monoclinic zirconium(IV) oxide [P21/c], C dopant on an O site (C_O), threefold O site, charge -2, no free-carrier scattering, 1e20 defects/cm³ / r2SCAN + T-matrix and Boltzmann transport (remark: this method missed its lab check on dopants that give free carriers; the defect's scattering is probably a little low; the host's anharmonic force constants fit less well than usual) / mean defect-induced phonon scattering rate at 1.5 THz 2.4 ns⁻¹ / mean defect-induced phonon scattering rate at 2 THz 8.6 ns⁻¹ / mean defect-induced phonon scattering rate at 3 THz 73 ns⁻¹ / mean defect-induced phonon scattering rate at 4 THz 81 ns⁻¹ / mean defect-induced phonon scattering rate at 6 THz 59 ns⁻¹ / mean defect-induced phonon scattering rate at 8 THz 79 ns⁻¹
C [Fd-3m], Er on C's site, charge +1, no free-carrier scattering, 1e20 defects/cm³ / r2SCAN + T-matrix and Boltzmann transport (remark: this method missed its lab check on dopants that give free carriers; rough, as its electronic state depends on the k-points; its structure depends on the supercell's size) / mean defect-induced phonon scattering rate at 4 THz 870 ns⁻¹ / mean defect-induced phonon scattering rate at 6 THz 100 ns⁻¹ / mean defect-induced phonon scattering rate at 8 THz 62 ns⁻¹ / mean defect-induced phonon scattering rate at 12 THz 150 ns⁻¹ / mean defect-induced phonon scattering rate at 16 THz 200 ns⁻¹ / mean defect-induced phonon scattering rate at 24 THz 170 ns⁻¹
IGZO (ZnInGaO4) [R3m], Au dopant on a Zn site (Au_Zn), ordered model, charge +1, no free-carrier scattering, 1e20 defects/cm³ / HSE06 (partly with r2SCAN force constants) + T-matrix and Boltzmann transport (remark: the same calculation in r2SCAN missed its lab check on dopants that give free carriers; the defect's scattering is probably a little low; the real, disordered material conducts heat much less well) / mean defect-induced phonon scattering rate at 1.5 THz 6.8 ns⁻¹
zinc-blende GeSi [F-43m], Co on Ge's site, ordered model, neutral, 1 unpaired electron, 1e20 defects/cm³ / PBEsol (partly with r2SCAN force constants) + T-matrix and Boltzmann transport (remark: the same calculation in r2SCAN missed its lab check; leaves out scattering by the defect's spin or reorientation; rough, as its electronic state depends on the k-points; the real, disordered material conducts heat much less well) / mean defect-induced phonon scattering rate at 0.5 THz 0.27 ns⁻¹ / mean defect-induced phonon scattering rate at 1 THz 7.8 ns⁻¹ / mean defect-induced phonon scattering rate at 1.5 THz 190 ns⁻¹ / mean defect-induced phonon scattering rate at 2 THz 96 ns⁻¹ / mean defect-induced phonon scattering rate at 3 THz 81 ns⁻¹ / mean defect-induced phonon scattering rate at 4 THz 73 ns⁻¹
zinc-blende GaAs [F-43m], Ir on Ga's site, neutral, 1e20 defects/cm³ / PBEsol (partly with r2SCAN force constants) + T-matrix and Boltzmann transport (remark: the same calculation in r2SCAN missed its lab check; rough, as its electronic state depends on the k-points; the force constants are rough; sensitive to a small gap between the defect's levels) / mean defect-induced phonon scattering rate at 0.5 THz 0.89 ns⁻¹ / mean defect-induced phonon scattering rate at 1 THz 160 ns⁻¹ / mean defect-induced phonon scattering rate at 1.5 THz 81 ns⁻¹ / mean defect-induced phonon scattering rate at 2 THz 68 ns⁻¹ / mean defect-induced phonon scattering rate at 3 THz 47 ns⁻¹ / mean defect-induced phonon scattering rate at 4 THz 45 ns⁻¹
monoclinic HfO2 [P21/c], B on Hf's site, charge +3, B relaxed off the site, like an interstitial beside a vacancy, no free-carrier scattering, 1e20 defects/cm³ / PBEsol (partly with r2SCAN force constants) + T-matrix and Boltzmann transport (remark: the same calculation in r2SCAN missed its lab check on dopants that give free carriers; the defect's scattering is probably a little low; the host's anharmonic force constants fit less well than usual) / mean defect-induced phonon scattering rate at 1.5 THz 14 ns⁻¹ / mean defect-induced phonon scattering rate at 2 THz 44 ns⁻¹ / mean defect-induced phonon scattering rate at 3 THz 120 ns⁻¹ / mean defect-induced phonon scattering rate at 4 THz 120 ns⁻¹ / mean defect-induced phonon scattering rate at 6 THz 140 ns⁻¹ / mean defect-induced phonon scattering rate at 8 THz 180 ns⁻¹
beta-trisilicon tetranitride [P63/m], Cd dopant on a Si site (Cd_Si), charge -2, no free-carrier scattering, 1e20 defects/cm³ / PBEsol (partly with r2SCAN force constants) + T-matrix and Boltzmann transport (remark: the same calculation in r2SCAN missed its lab check on dopants that give free carriers; the defect's scattering is probably a little low; this method makes the pure crystal's conductivity far too high) / mean defect-induced phonon scattering rate at 2 THz 34 ns⁻¹ / mean defect-induced phonon scattering rate at 3 THz 350 ns⁻¹ / mean defect-induced phonon scattering rate at 4 THz 220 ns⁻¹ / mean defect-induced phonon scattering rate at 6 THz 210 ns⁻¹ / mean defect-induced phonon scattering rate at 8 THz 190 ns⁻¹ / mean defect-induced phonon scattering rate at 12 THz 150 ns⁻¹
ZnTe [F-43m], vacancy on Zn's site, charge -2, no free-carrier scattering, 1e20 defects/cm³ / HSE06 (partly with r2SCAN force constants) + T-matrix and Boltzmann transport (remark: the same calculation in r2SCAN missed its lab check on dopants that give free carriers; the defect's scattering is probably a little low; a lower structure may have been missed; this charge state may not be the stable one) / mean defect-induced phonon scattering rate at 0.5 THz 0.39 ns⁻¹ / mean defect-induced phonon scattering rate at 1 THz 9.3 ns⁻¹ / mean defect-induced phonon scattering rate at 1.5 THz 43 ns⁻¹ / mean defect-induced phonon scattering rate at 2 THz 56 ns⁻¹
zinc-blende ZnSe [F-43m], interstitial H, charge +1, no free-carrier scattering, 1e20 defects/cm³ / PBEsol (partly with r2SCAN force constants) + T-matrix and Boltzmann transport (remark: the same calculation in r2SCAN missed its lab check on dopants that give free carriers; the defect's scattering is probably a little low; rough, as an atom is too loosely held to be harmonic) / mean defect-induced phonon scattering rate at 0.5 THz 0.67 ns⁻¹ / mean defect-induced phonon scattering rate at 1 THz 46 ns⁻¹ / mean defect-induced phonon scattering rate at 1.5 THz 59 ns⁻¹ / mean defect-induced phonon scattering rate at 2 THz 44 ns⁻¹ / mean defect-induced phonon scattering rate at 3 THz 26 ns⁻¹
indium monoarsenide (InAs), Au dopant on an In site (Au_In), neutral, 2 unpaired electrons, 1e20 defects/cm³ / r2SCAN + T-matrix and Boltzmann transport (remark: this method missed its lab check; leaves out scattering by the defect's spin or reorientation; the host's gap nearly or wholly closes in this functional; sensitive to a small gap between the defect's levels) / mean defect-induced phonon scattering rate at 0.5 THz 1.7 ns⁻¹ / mean defect-induced phonon scattering rate at 1 THz 160 ns⁻¹ / mean defect-induced phonon scattering rate at 1.5 THz 58 ns⁻¹ / mean defect-induced phonon scattering rate at 2 THz 52 ns⁻¹
diamond cubic Si [Fd-3m], Mn on Si's site, charge +1, 2 unpaired electrons, no free-carrier scattering, 1e20 defects/cm³ / PBEsol (partly with r2SCAN force constants) + T-matrix and Boltzmann transport (remark: the same calculation in r2SCAN missed its lab check on dopants that give free carriers; leaves out scattering by the defect's spin or reorientation; from a small supercell, whose images affect the defect strongly; sensitive to a small gap between the defect's levels) / mean defect-induced phonon scattering rate at 1 THz 0.39 ns⁻¹ / mean defect-induced phonon scattering rate at 1.5 THz 2.3 ns⁻¹ / mean defect-induced phonon scattering rate at 2 THz 12 ns⁻¹ / mean defect-induced phonon scattering rate at 3 THz 130 ns⁻¹ / mean defect-induced phonon scattering rate at 4 THz 110 ns⁻¹ / mean defect-induced phonon scattering rate at 6 THz 110 ns⁻¹
α-aluminum(III) oxide, C dopant on an O site (C_O), neutral, 2 unpaired electrons, 1e20 defects/cm³ / r2SCAN + T-matrix and Boltzmann transport (remark: this method missed its lab check; leaves out scattering by the defect's spin or reorientation) / mean defect-induced phonon scattering rate at 2 THz 0.11 ns⁻¹ / mean defect-induced phonon scattering rate at 3 THz 0.63 ns⁻¹ / mean defect-induced phonon scattering rate at 4 THz 2.1 ns⁻¹ / mean defect-induced phonon scattering rate at 6 THz 15 ns⁻¹ / mean defect-induced phonon scattering rate at 8 THz 57 ns⁻¹ / mean defect-induced phonon scattering rate at 12 THz 78 ns⁻¹
rutile germanium(IV) oxide [P42/mnm], interstitial Al (Al_i), charge +3, no free-carrier scattering, 1e20 defects/cm³ / HSE06 (partly with r2SCAN force constants) + T-matrix and Boltzmann transport (remark: the same calculation in r2SCAN missed its lab check on dopants that give free carriers; the defect's scattering is probably a little low) / mean defect-induced phonon scattering rate at 1.5 THz 4.4 ns⁻¹ / mean defect-induced phonon scattering rate at 2 THz 16 ns⁻¹ / mean defect-induced phonon scattering rate at 3 THz 100 ns⁻¹ / mean defect-induced phonon scattering rate at 4 THz 280 ns⁻¹ / mean defect-induced phonon scattering rate at 6 THz 160 ns⁻¹ / mean defect-induced phonon scattering rate at 8 THz 160 ns⁻¹
bixbyite diindium trioxide [Ia-3], La dopant on an In site (La_In), C2-symmetric In site, charge +2, no free-carrier scattering, 1e20 defects/cm³ / r2SCAN + T-matrix and Boltzmann transport (remark: this method missed its lab check on dopants that give free carriers; the defect's scattering is probably a little low; rough, as an atom is too loosely held to be harmonic) / mean defect-induced phonon scattering rate at 0.5 THz 1.5 ns⁻¹ / mean defect-induced phonon scattering rate at 1 THz 62 ns⁻¹ / mean defect-induced phonon scattering rate at 1.5 THz 160 ns⁻¹ / mean defect-induced phonon scattering rate at 2 THz 120 ns⁻¹ / mean defect-induced phonon scattering rate at 3 THz 120 ns⁻¹ / mean defect-induced phonon scattering rate at 4 THz 100 ns⁻¹
cubic boron monoarsenide, interstitial Co (Co_i), charge +1, 2 unpaired electrons, no free-carrier scattering, 1e20 defects/cm³ / HSE06 (partly with r2SCAN force constants) + T-matrix and Boltzmann transport (remark: the same calculation in r2SCAN missed its lab check on dopants that give free carriers; leaves out scattering by the defect's spin or reorientation; from a small supercell, whose images affect the defect strongly) / mean defect-induced phonon scattering rate at 1.5 THz 0.22 ns⁻¹ / mean defect-induced phonon scattering rate at 2 THz 0.79 ns⁻¹ / mean defect-induced phonon scattering rate at 3 THz 6.2 ns⁻¹ / mean defect-induced phonon scattering rate at 4 THz 45 ns⁻¹ / mean defect-induced phonon scattering rate at 6 THz 88 ns⁻¹ / mean defect-induced phonon scattering rate at 8 THz 60 ns⁻¹
4H-carborundum [P63mc], Na dopant on a C site (Na_C), 4H polytype, hexagonal (h) C site, charge +2, 1 unpaired electron, Na relaxed off the site, like an interstitial beside a vacancy, no free-carrier scattering, 1e20 defects/cm³ / HSE06 (partly with r2SCAN force constants) + T-matrix and Boltzmann transport (remark: the same calculation in r2SCAN missed its lab check on dopants that give free carriers; the defect's scattering is probably a little low; leaves out scattering by the defect's spin or reorientation; from a small supercell, whose images affect the defect strongly; rough, as a distortion around the defect is nearly unstable) / mean defect-induced phonon scattering rate at 2 THz 3.9 ns⁻¹ / mean defect-induced phonon scattering rate at 3 THz 400 ns⁻¹ / mean defect-induced phonon scattering rate at 4 THz 73 ns⁻¹ / mean defect-induced phonon scattering rate at 6 THz 130 ns⁻¹ / mean defect-induced phonon scattering rate at 8 THz 150 ns⁻¹ / mean defect-induced phonon scattering rate at 12 THz 150 ns⁻¹